First-principles data

Formula	Symmetry	System	Theory	Remark	Result
clean Ru(0001)	-	O atom (bonded to C, and to Ru of the surface; one of 4 alike) of intact adsorbed dicobalt hexacarbonyl tert-butylacetylene, 0.63 nm⁻² coverage	PBEsol ΔSCF on r2SCAN+rVV10 geometries	its lab check passed, but had no case like this; partly dissociated, with a bond stretched by over 18%	EB(O 1s) (EF = 0, calibrated to one experimental line) 530.90 eV
amorphous In-Ga-Zn oxide (In:Ga:Zn = 3:1:2)	-	Zn atom (bonded to 4 O; 2.73 Å from the defect) at an O vacancy (charge +2; the missing O was bonded to 2 In and 1 Zn; nearest metals Zn at 2.2 Å, In at 2.3 Å, In at 2.4 Å, Zn at 2.7 Å and In at 3.0 Å)	LAK on r2SCAN geometries	such values missed their lab check; a learned potential made the glass; includes a lasting rearrangement of the glass; the sign means little, as η is near 1	⁶⁷Zn C_Q -13.2 MHz
amorphous In-Ga-Zn-O (In:Ga:Zn = 1:3:2)	-	Zn atom (bonded to 4 O at 1.95 to 2.00 Å), non-defective cell, melt-quench realization 8	DFT (r2SCAN)	such values missed their lab check; a learned potential made the glass	⁶⁷Zn C_Q -16.6 MHz; asymmetry ηQ of the quadrupole coupling tensor 0.70
ruthenium monosilicide (RuSi)	Pm-3m, cubic	equitriaxial tensile stress state	DFT-PBEsol	not checked against measurements; in r2SCAN an instability sets in before the peak	ideal hydrostatic tensile strength (first maximum of the true stress) 42.1 GPa; mean linear engineering strain corresponding to the ideal strength 14 %
CuZn	Pm-3m	in tension along [100], other stresses relaxed	DFT (r2SCAN)	-	strain energy at 7.5% tensile strain 3.1 meV per atom
SiHF-Si + H2SO5 reaction (aqueous Si-Si oxidation, Si(100) modeled as an edge of the H-terminated Si10 cage)	-	3 extra waters included explicitly, relative to the preassociated etchant at 1 M, multistep oxidation path	ωB97M-V/SMD//B3LYP-D4	this method missed its lab check; the change with temperature is unreliable	largest free energy barrier at 80 °C measured from the reactants or any preceding minimum 102.3 kJ/mol; log10(k_Eyring/s⁻¹) per bond at 80 °C with 1 mol/L pre-associated etchant -2.3; largest free energy barrier at 130 °C measured from the reactants or any preceding minimum 112.3 kJ/mol; log10(k_Eyring/s⁻¹) per bond at 130 °C with 1 mol/L pre-associated etchant -1.6
exit-channel complex of the gas-phase CoCl2 + SiH2I2 → CoClI + SiH2ClI ligand exchange	-	quartet state	PBE0-D3(BJ)//ωB97X-D3(BJ)	not checked against measurements	ΔH(298 K) relative to separated reactants -81.4 kJ/mol
nickel (Ni)	Fm-3m, cubic	free-standing (110) slab, 1.84 nm thick,, number of atomic layers: 15, T: 300 K, transport axis: [001]	DFT-PBEsol	not checked against measurements	Sharvin conductance per width GSh/W at a Fermi-level offset of -0.2 eV 26.8 G₀/nm; Sharvin conductance per width GSh/W at a Fermi-level offset of -0.1 eV 29.0 G₀/nm; Sharvin conductance per width GSh/W at a Fermi-level offset of +0.1 eV 34.9 G₀/nm; Sharvin conductance per width GSh/W at a Fermi-level offset of +0.2 eV 30.3 G₀/nm
monoclinic hafnium dioxide	P2_1/c, monoclinic	Sr–Ti complex (Sr_Hf–Ti_Hf), charge -1, spin 1/2, about C1 symmetry, nucleus: O with 3 Hf at 2.05 to 2.12 Å, 2.68 Å from the atom with the most spin	hybrid DFT (HSE06)	this charge is never the stable one	¹⁷O A-tensor eigenvalue of smallest magnitude -1.37 MHz; oxygen-17 hyperfine interaction tensor eigenvalue with the middle absolute value -1.51 MHz; oxygen-17 hyperfine interaction tensor eigenvalue farthest from zero -14.0 MHz; core contribution to the ¹⁷O Fermi contact term 3.28 MHz
gaseous CuCp(SMe2)	-	name: (cyclopentadienyl)(dimethyl sulfide)copper	G0W0@ωB97X-D3(BJ)//ωB97X-D3(BJ)	not checked against measurements	electron binding energy of occupied level 19, numbered downward from the highest with degenerate levels taken together 25.8 eV; electron binding energy of occupied level 20, numbered downward from the highest with degenerate levels taken together 25.9 eV
zinc-blende CdTe	F-43m	Pb on Cd's site, net spin 1 μB at charge +1 and 0 μB at charge 0	hybrid DFT (HSE06)	-	ΔQ (+1/0) 3.14 amu^½ Å; max. atomic displacement, +1/0 0.10 Å
near-interfacial V_O defect with one F atom added, a-La2O3 on a-SiO2	-	within non-crystalline SiO2, 0.3 Å from interface no. 1	hybrid DFT (HSE06)	one site in one model; shallow levels aren't counted; includes a wider rearrangement of the stack; its depth differs with its charge	thermodynamically stable charge state with EF at the valence band maximum of amorphous La2O3 1 e; q at EF = E_CBM of amorphous La2O3 -1 e
HfO2/SiO2 on strained Si0.5Ge0.5(001) lattice-matched in plane to Si	-	Si dangling bond (backed by two Si and one Ge) (charge 0; spin moment 1 μB; 0.6 Å into the Si0.5Ge0.5 from the Si0.5Ge0.5/SiO2 interface at the channel's upper face; nearest its centre are Si at 0.0 Å, Si at 2.4 Å and Ge at 2.4 Å) in a stack	PBEsol on HSE06 geometries	atoms' shifts narrowly missed their lab check; one small model of the interface; the alloy is an ordered stand-in	defect-induced Ge 2p core-level binding energy shift (initial-state approximation, mean of 2 atoms at 3.8 Å from the defect centre) -0.01 eV; initial-state contribution to the defect-induced Si 2p binding-energy shift of an atom 3.8 Å from the defect's center 0.01 eV; initial-state contribution to the defect-induced O 1s binding-energy shift of an atom 4.0 Å from the defect's center 0.00 eV; initial-state contribution to the defect-induced Si 2p binding-energy shift of an atom 4.1 Å from the defect's center -0.01 eV; defect-induced Si 2p core-level binding energy shift (initial-state approximation, mean of 2 atoms at 4.2 Å from the defect centre) -0.01 eV; initial-state contribution to the defect-induced O 1s binding-energy shift of an atom 4.2 Å from the defect's center -0.01 eV
fluorinated anatase TiO2(101), with 5.2 terminal F and 5.2 bridging F per nm², after adsorbing 5.2 HF per nm²	-	1.16 nm² cell	r2SCAN+rVV10	a rebuilt layer, which a real surface needn't reach	E_VBM − E_vac for the upper half of the slab -9.19 eV; E_CBM − E_vac for the slab's top half -6.30 eV
gas-phase dissociation Cu(nacnac)(NCMe) → Cu(NCMe) + nacnac	-	NCMe: acetonitrile, nacnac: N,N'-dimethyl-2,4-pentanediiminato	ωB97M-V//ωB97X-D3(BJ)	not checked against measurements	ΔE_diss(0 K) 3.97 eV
interstitial-type H defect near the boundary of non-crystalline La2O3 on non-crystalline HfO2	-	z = 5.2 Å into a-HfO2 (z = 0 at interface 1), nearest bonded atoms 1 O at q = +1 and 3 Hf at q = -1	TASK	one site in one model; the same calculation in HSE06 missed its lab check	(+1/-1) charge transition level above the VBM of amorphous La2O3 2.40 eV
amorphous In-Ga-Zn-O (In:Ga:Zn = 3:1:1)	-	O atom (bonded to 3 Ga; 3.00 Å from the defect) at interstitial H (charge -1; as H on metal; nearest metals In at 1.8 Å, In at 2.3 Å, In at 2.7 Å, In at 3.0 Å and Ga at 3.2 Å)	DFT (r2SCAN)	not checked against measurements; a learned potential made the glass; usually not the lowest form at this charge; without the cell's charged background, about 0.2 eV higher per unit of positive charge; with the core hole its sign may differ	initial-state O 1s core-level binding energy shift relative to the O average in the defect-free film 0.07 eV; initial-state chemical shift of the O 1s XPS binding energy from the same atom's defect-free value 0.04 eV
gallium mononitride (GaN)	-	Pt interstitial defect (Pt_i), in the q = +4 charge state	DFT (r2SCAN)	such values missed their lab check	N 1s EB(defective) − EB(pristine) in the initial-state picture for an atom 2.1 Å from the defect centre 2.13 eV; average initial-state N 1s core-level shift (CLS, binding-energy scale) from pristine bulk for 2 atoms in the shell 2.2 Å from the defect center, lower in value of the shell's 2 environments 2.54 eV; average initial-state N 1s core-level shift (CLS, binding-energy scale) from pristine bulk for 2 atoms in the shell 2.2 Å from the defect center, higher in value of the shell's 2 environments 2.73 eV; N 1s EB(defective) − EB(pristine) in the initial-state picture for an atom 2.4 Å from the defect centre 2.52 eV; N 1s EB(defective) − EB(pristine) in the initial-state picture for an atom 3.8 Å from the defect centre 1.29 eV
amorphous In-Ga-Zn-O (In:Ga:Zn = 4:1:1)	-	O atom (bonded to 4 In; 3.77 Å from the defect) at interstitial H (charge -1; as a hydroxyl; nearest metals Zn at 2.4 Å, In at 2.6 Å, In at 2.7 Å, In at 3.0 Å and In at 3.3 Å)	LAK on r2SCAN geometries	such values missed their lab check; a learned potential made the glass; metals trap two of the electrons, and in HSE06 such forms are almost never as stable as charge +1; includes a lasting rearrangement of the glass	¹⁷O quadrupolar coupling constant C_Q -0.83 MHz
CH3OH* → CH3O* + H* on Rh(111) at a MeCp precoverage of 1.9 nm⁻²	-	cell cross-section 1.57 nm^2	rev-vdW-DF2	this method missed its lab check on clean surfaces' barriers	forward activation barrier from the adsorbed reactant 0.60 eV; Ea of the reverse step, with the products adsorbed apart as the reference 0.76 eV
gaseous Ge(dmae)2	-	name: bis(2-dimethylaminoethoxo)germanium	ωB97M-V//ωB97X-D3(BJ)	-	Ge(4p) character of the hole left by vertical ionisation 23 %; Ge(4s) character of the hole left by vertical ionisation 23 %; O(2p) character of the hole left by vertical ionisation 20 %; N(2p) character of the hole left by vertical ionisation 18 %; H(1s) character of the hole left by vertical ionisation 6 %; C(2p) character of the hole left by vertical ionisation 6 %
gas-phase ligand exchange between RuHF4 and AlH3 to form RuH2F3 and AlH2F	-	-	ωB97X-D3(BJ)	-	length of the newly formed Al–F bond in the second product 1.66 Å; Al-F Mayer BO (bond formed, product 2) 1.08; Al Hirshfeld charge (product 2) 0.61 e
amorphous Nb2O5	-	reaction Nb-O + H2 → Nb-H + H-O of one molecule with one Nb-O bond, at one 1.89 Å bond picked as typical, with the attacked Nb bonded to 7 O, and the leaving O to 2 Nb at an angle of 139° to the bond	r2SCAN+rVV10	a learned potential made the glass; reducing the cations instead may be far more favourable; the attacked bond doesn't fully break	calculated zone-centre energy gap of the cell at the reaction's saddle point 2.84 eV; calculated supercell band gap at Γ in the product state 2.26 eV
hexagonal lanthanum(III) oxide	P-3m1, trigonal	Ge–O complex (Ge_La–O_i), charge 0, spin 1/2, about C1 symmetry, nucleus: La with 7 O at 2.36 to 2.72 Å, 2.49 Å from the atom with the most spin	hybrid DFT (HSE06)	this charge is never the stable one; the isotropic part lacks core polarization	eigenvalue of the ¹³⁹La hyperfine interaction tensor with the smallest absolute value 41.7 MHz; ¹³⁹La A-tensor principal component (intermediate in magnitude) 41.7 MHz; largest-magnitude principal value of the HFC tensor A(¹³⁹La) 125 MHz